- 2H-WS₂ (P63/mmc) with a substitutional Mo_W density of 7.7×10²⁰ cm⁻³ (4.17% of the W sublattice), bulk layered material, ordered neutral dopants, lattice constants fixed at pristine r2SCAN+rVV10 values, SOC neglected: TASK on r2SCAN+rVV10 geometries (remark: not checked against measurements) CB group velocity divided by that of the pristine host, corrected for supercell folding and taken at the level one electron per impurity atom would reach 1, spectral weight retained by the unfolded CB at the energy that one electron per dopant would fill it to 84 %, Mo character of the conduction band at the Fermi level corresponding to one electron per dopant 5.3 %, projection of the pristine host conduction band onto the atom the dopant replaces, at the Fermi energy assuming one electron per dopant 3.1 %
- InGaZnO₄ quenched into the amorphous state at 3 K ps⁻¹, O atom (bonded to 2 In and 1 Zn; to 2 In and 2 Zn without the defect; 3.69 Å from the defect) at an O vacancy with one H 3.6 Å away (charge -1; as H on metal; the missing O was bonded to 2 In and 1 Zn; the metals nearest to the vacant site are Zn at 1.4 Å, Ga at 1.5 Å, In at 2.4 Å, Zn at 2.9 Å and Zn at 3.5 Å): HSE06 on r2SCAN geometries (remark: such values missed their lab check; a learned potential made the glass; metals trap two of the electrons, and in HSE06 such forms are almost never as stable as charge +1; the sign means little, as η is near 1) ¹⁷O C_Q -3.31 MHz
- a 6-layer stack of BN in Ab Bc Ca Bc Ab Bc stacking, sites lettered from the bottom, anions in capitals: optB86b-vdW (remark: not checked against measurements) vertical distance between the adjacent surface atomic planes of layers 1 and 2, counted from the bottom 3.258 Å, vertical distance between the adjacent surface atomic planes of layers 2 and 3, counted from the bottom 3.249 Å, vertical distance between the adjacent surface atomic planes of layers 3 and 4, counted from the bottom 3.248 Å, vertical distance between the adjacent surface atomic planes of layers 4 and 5, counted from the bottom 3.247 Å, vertical distance between the adjacent surface atomic planes of layers 5 and 6, counted from the bottom 3.255 Å
- (CH₃)₃CNH₂* → (CH₃)₃CNH* + H* on Mo(110) precovered with 1.7 C₆H₆/nm², 1.75 nm² of surface per periodic cell: rev-vdW-DF2 length of the breaking N-H bond in the transition state 1.35 Å, magnitude of the imaginary frequency at the transition state in the rigid-slab approximation 1340 cm-1, net Bader charge of the adsorbate at the transition state -0.39 e, zero-point energy contribution to the forward activation barrier -0.20 eV
- a-In–Ga–Zn–O with cation ratio In:Ga:Zn = 1:2:1, O atom (bonded to 1 In and 2 Ga at 1.83 to 2.21 Å), melt-quench model no. 5, without defects: HSE06 on r2SCAN geometries (remark: such values missed their lab check; a learned potential made the glass) ¹⁷O C_Q 4.70 MHz
- zinc-blende GaAs (F-43m), Na on Ga's site, charge -1, spin 1/2, about C3v symmetry, nucleus: As with 3 Ga at 2.44 Å and 1 Na at 2.68 Å, with the most spin: DD-PBE0 on HSE06 geometries (remark: the isotropic part lacks core polarization) A_iso(⁷⁵As) 32.1 MHz, axial hyperfine interaction parameter b for ⁷⁵As (where A∥ = a + 2b) 163 MHz
- amorphous In-Ga oxide (In:Ga = 3:1), In atom (bonded to 6 O at 2.08 to 2.34 Å), defect-free, quenched sample 6: HSE06 on r2SCAN geometries (remark: such values missed their lab check, which had only other elements; a learned potential made the glass) ¹¹⁵In nuclear quadrupole coupling constant (C_Q) 119 MHz
- α-cristobalite SiO2(101) with 4.9 single silanols per nm², reaction O-AlEt2* + OH → O-AlEt(OH)* + Et (ligand's substitution by a radical; following O-H* + AlEt3 → O-AlEt2* + C2H6; the grafted Al is bonded to one O and one OH of the surface), 1.63 nm² cell: ωB97M-V//r2SCAN+rVV10 with a CCSD(T) cluster correction (remark: not checked against measurements; the surface has already gained unpaired spins) reactant adsorption energy (negative if bound) -2.46 eV
- the gas-phase ligand exchange SnCl2 + AlI3 → SnClI + AlClI2: CCSD(T)//ωB97X-D3(BJ) (remark: not checked against measurements) ΔH_rxn at 298 K -23.7 kJ mol⁻¹
- Ga₂O₃ with an amorphous structure, O atom (bonded to 3 Ga; 2.90 Å from the defect) at interstitial H (charge -1; as a hydroxyl; nearest metals Ga at 2.5 Å, Ga at 2.6 Å, Ga at 3.1 Å, Ga at 3.1 Å and Ga at 3.2 Å): DFT-r2SCAN (remark: such values missed their lab check; a learned potential made the glass; metals trap two of the electrons; includes a lasting rearrangement of the glass) ¹⁷O C_Q 3.79 MHz, quadrupolar asymmetry 0.67
- SiHCl₂ adsorbed on Si-terminated CoSi₂(111) with 3.4 EtCp groups per nm² adsorbed beforehand, 1.49 nm² of surface per periodic cell: r2SCAN+rVV10//rev-vdW-DF2 (remark: the same calculation in rev-vdW-DF2 missed its lab check on clean surfaces; the layer has a lower arrangement that the search missed; the clean surface's cell may differ in width) shift in adsorption energy vs. the clean surface (positive if weaker) 0.34 eV
- gaseous Ge(hmds)2, name: bis(bis(trimethylsilyl)amido)germanium: binary-encounter-Bethe (BEB) theory on Hartree-Fock orbitals with an ωB97M-V threshold (remark: not checked against measurements) total electron-impact ionization cross section at 8 eV 0.0536 Å², total electron-impact ionization cross section at 10 eV 0.584 Å², total electron-impact ionization cross section at 12 eV 1.72 Å², total electron-impact ionization cross section at 15 eV 5.95 Å², total electron-impact ionization cross section at 20 eV 18.5 Å², total electron-impact ionization cross section at 30 eV 36.3 Å²
- InN (space group P63mc) with 2.78% Sn occupancy of the In sites (8.9×10²⁰ Sn atoms per cm³), neutral dopants arranged periodically, cell fixed to the undoped r2SCAN cell: DFT-r2SCAN (remark: the same calculation in HSE06 missed its lab check) optical effective mass change with SOC relative to the value without SOC (undoped host, rigid bands, equal electron count) 0.0 %
- HfSiO4 (I41/amd), Al on Si's site next to B on Si's site, in its lowest form at each charge: DD-r2SCAN (remark: the supercell may bias an open shell's anisotropy; not checked against measurements) min eig(P_ij), elastic dipole tensor, q = -1, E_F − E_VBM = 0 (positive for expansion) -4.3 eV, elastic dipole tensor, middle principal component, q = -1, E_F at VBM, positive if the defect expands the lattice -0.8 eV, P_max(q = -1, E_F = E_VBM), largest eigenvalue of the elastic dipole tensor (positive = expansion) 3.4 eV
- baddeleyite-type hafnium(IV) oxide, F_O–La_Hf center, charge 0, on the O site with 3 Hf at 2.04 to 2.14 Å, atom: Hf with 6 O at 2.05 to 2.16 Å and 1 F at 2.17 Å, 2.2 Å from the defect: HSE06 ΔSCF on r2SCAN geometries (remark: such values missed their lab check, which had only other elements; the frozen core may make Hf's shifts 10 to 20% too large) Hf 4f core-level shift relative to the perfect crystal 0.34 eV
- OH/H-terminated Si(100)-(2×1) (one of each per dimer, all OH on the same side of the dimer row), C atom (in a molecule with no bond to the surface; bonded to 3 H and C) of intact adsorbed BuNH2, at a coverage of 0.85/nm²: HSE06 ΔSCF on r2SCAN+rVV10 geometries (remark: not checked against measurements; the surface is metastable, as it has a lower form) core-level C 1s binding-energy shift (relative to C bonded to 3 H and C in gaseous BuNH2) -1.07 eV
- hydrogenated amorphous carbon (a-C:H) with 36% H (modelled as C96H54), reaction C-C + HBr → C-Br + H-C of one molecule with one C-C bond, at one 1.58 Å bond picked as typical, with the attacked C bonded to 2 H and 2 C, and the leaving C to 1 H and 3 C at angles of 101°, 106° and 113° to the bond: r2SCAN+rVV10 (remark: barely checked against measurements; the glass is a bond-switching model; probably about 0.2 eV too low, to judge by coupled cluster on molecules; the highest of 2 saddles) ΔE‡ (relative to the separated gas molecule and glass) 2.45 eV, activation energy E_a from the lowest-energy pre-reaction state at the bond 1.68 eV
- zinc-blende CdTe (F-43m), Pd on Cd's site, in the growth that favours it most, with chemical potentials relative to the elements of -0.45 eV for Pd and -0.74 eV for Cd: r2SCAN+rVV10 with HSE06 band edges (remark: not checked against measurements) charge-state +1 formation energy (E_F at the VB maximum) 1.37 eV, charge-state 0 formation energy (E_F at the VB maximum) 1.68 eV, charge-state -1 formation energy (E_F at the VB maximum) 2.56 eV, charge-state -2 formation energy (E_F at the VB maximum) 4.06 eV, formation energy (E_F = E_g/2) 1.68 eV
- Sb substituted for a single top-layer Si atom at the Si/Ti-terminated (131) face of C54-structured TiSi₂, indexed with a < b < c: rev-vdW-DF2 (remark: this method missed its lab check on pure metals) ΔE for host + SbH₃(g) → host with Sb in place of one Si + 3/2 H₂(g) + Si(s) -1.91 eV, energy of the impurity at this site relative to the same kind of site 4.6 Å deep (negative means more stable here) -1.51 eV
- gaseous Ir(thd), name: (2,2,6,6-tetramethyl-3,5-heptanedionato)iridium: binary-encounter-Bethe (BEB) theory on G0W0 levels//ωB97X-D3(BJ) (remark: not checked against measurements) total electron-impact ionization cross section at 50 eV 41.0 Å², total electron-impact ionization cross section at 70 eV 43.0 Å², total electron-impact ionization cross section at 100 eV 41.7 Å², total electron-impact ionization cross section at 200 eV 33.0 Å², total electron-impact ionization cross section at 500 eV 19.4 Å², total electron-impact ionization cross section at 1000 eV 11.8 Å²
- the reaction Al(CH3)3* → Al(CH3)2* + CH3* on Al/Ni-terminated NiAl(110) precovered with 2.4 acac per nm², 1.64 nm² cell, acac: acetylacetonate: harmonic transition-state theory on optB88-vdW//rev-vdW-DF2 (remark: the same calculation in rev-vdW-DF2 missed its lab check on clean surfaces' barriers) log10 of the site-normalized backward rate constant in s⁻¹ at unit coverages, 300 °C 4.4
- cleavage of the Al–As bond by HBr in water for the AlCl₂(H₂O)-AsH₂ cluster model of AlAs, 3 extra explicit H2O, [preassociated etchant] = 1 M, direct route, no adduct: PBE0-D3(BJ)/SMD//B3LYP-D4 (remark: this method missed its lab check; includes the metal's uptake of water; the metal may hold too few waters) complexation free energy at 25 °C (reactant complex minus separated reactants) 0.4 kJ mol⁻¹, G_rel of the first TS (H transfer) at 25 °C, referenced to the free reactants 12.8 kJ mol⁻¹, relative Gibbs free energy of the intermediate at 25 °C (bond not yet cleaved, nothing new on the metal centre apart from water, separated reactants = 0) -66.5 kJ mol⁻¹, ΔG(TS2) relative to separated reactants at 25 °C, Al–Br forms and Al–As breaks -22.4 kJ mol⁻¹, ΔG_PC relative to isolated reactants (T = 25 °C) -55.2 kJ mol⁻¹
- interstitial Ti near the interface of SiO2 on Si(001) (model 2), 1.0 Å into the Si from interface 1, bonded to 3 O + 1 Si at charge +2, bonded to 3 O + 1 Si at charge -1: DFT-HSE06 (remark: one site in one model; this method missed its lab check) 47Ti isotropic hyperfine interaction at the main spin-bearing atom, charge state -1 18.2 MHz
- MgO (Fm-3m), Hg on Mg's site, charge -1, spin 1/2, about Oh symmetry, nucleus: Mg with 6 O at 1.93 to 2.13 Å, 4.29 Å from the atom with the most spin, mean of 6 alike: PBEsol on HSE06 geometries (remark: the isotropic part lacks core polarization) isotropic part of the ²⁵Mg hyperfine tensor -8.19 MHz, axial component b of the ²⁵Mg hyperfine tensor (A_∥ = A_iso + 2b) -0.29 MHz
- As dangling bond (backed by two Ga and one In) with O in place of the As near the interface of Al2O3 on In0.5Ga0.5As(110), depth 1.0 Å in In₀.₅Ga₀.₅As, interface 2 = lower (110) In₀.₅Ga₀.₅As face meeting Al₂O₃: TASK (remark: one site in one model; one charge is only metastable; the defect moves or rebonds away from this site; the same calculation in HSE06 missed its lab check) thermodynamic charge-state transition energy (-1/-2) from the valence band top of In₀.₅Ga₀.₅As -0.78 eV
- short-circuited IrO₂(100)/Pca2_1-Hf₀.₅Zr₀.₅O₂(001)/IrO₂(100) heterostructure with each electrode terminated by its O plane, 8 cation planes thick, ordered alloy, rutile IrO2 strained to fit the film, abrupt single-domain model, polarization counted from cubic fluorite, with 1 O removed for each outermost cation at its top interface, polarized away from the top interface, at the interface that the polarization points away from: r2SCAN+rVV10 (remark: not checked against measurements; an electrode reconstructed) areal density of Hf(film)–O(electrode) contacts 7.6 per nm², d_min(Hf_film–O_electrode) 2.01 Å, ⟨d⟩ of Hf(film)–O(electrode) contacts 2.19 Å, areal density of Zr(film)–O(electrode) contacts 6.3 per nm², d_min(Zr_film–O_electrode) 2.06 Å, ⟨d⟩ of Zr(film)–O(electrode) contacts 2.12 Å
- O interstitial defect near the Al₂O₃–Al₀.₂₅Ga₀.₇₅N(0001) interface, 5.9 Å into the Al0.25Ga0.75N from interface 1, the Ga face, (0001), of Al0.25Ga0.75N against Al2O3, bonded to 1 Al + 3 Ga at charge +2, bonded to 1 Al + 2 Ga at charge -2: DFT-r2SCAN (remark: one site in one model; includes a wider rearrangement of the stack; the defect moves or rebonds away from this site; the same calculation in HSE06 missed its lab check) thermodynamic charge-state transition energy (+2/0) from the valence band top of Al₀.₂₅Ga₀.₇₅N 1.08 eV
- non-crystalline In-Ga oxide of metal composition In:Ga = 2:1, O atom (bonded to 3 In and 1 Ga; 2.78 Å from the defect) at an O vacancy holding one H (charge +1; as H on metal; the missing O was bonded to 2 In and 1 Ga; nearest metals Ga at 1.9 Å, In at 2.1 Å, In at 2.4 Å, Ga at 3.0 Å and In at 3.1 Å): LAK on r2SCAN geometries (remark: such values missed their lab check; a learned potential made the glass) ¹⁷O C_Q 2.34 MHz
- a-In–Ga–Zn–O with cation ratio In:Ga:Zn = 1:4:1, H atom (neighbours Ga at 1.54 Å (which has 3 O); nearest O at 2.52 and 2.63 Å) at an O vacancy with one H 4.3 Å away (charge 0; as H on metal; the missing O was bonded to 3 Ga; the metals nearest to the vacant site are Ga at 1.7 Å, Zn at 2.0 Å, In at 2.1 Å, Ga at 3.1 Å and Zn at 3.4 Å): LAK on r2SCAN geometries (remark: not checked against measurements; a learned potential made the glass; this form is never the stable one in HSE06) ¹H isotropic hyperfine coupling constant 2.5 MHz, principal value of A(¹H) with the smallest magnitude 1.8 MHz, ¹H hyperfine coupling tensor principal component (intermediate in magnitude) 1.8 MHz, ¹H hyperfine interaction along the principal axis of strongest coupling 3.9 MHz
- regular Ga atom (as a self-trapping site) near the interface of amorphous Al2O3 on amorphous InGa3Zn2O8, interface 1, depth 1.1 Å into a-InGa₃Zn₂O₈, 4 oxygen neighbors: DFT-HSE06 (remark: one site in one model) total spin magnetization in charge state 0 0.00 μB
- Ca-Ge co-doped wurtzite GaN with 4.17% Ca and 4.17% Ge on the cation sites, fully relaxed Ga₄₄Ca₂Ge₂N₄₈ supercell, one special quasi-random structure: r2SCAN+rVV10 ECN(Ga) 4.0, d_mean(Ga), bond length 1.946 Å, ECN(Ca) 4.0, d_mean(Ca), bond length 2.231 Å, ECN(Ge) 4.0, d_mean(Ge), bond length 1.879 Å
- W (wolfram) (Im3̄m, cubic), ordered alloy with Zn substituting for 1 of 16 W atoms, W₁₅Zn cell in Pm-3m, no net charge, uniaxial-stress tension in [100], other stress components zero: RPBE σ_true at 15% tensile strain 21.8 GPa, σ_true at 17.5% tensile strain 19.9 GPa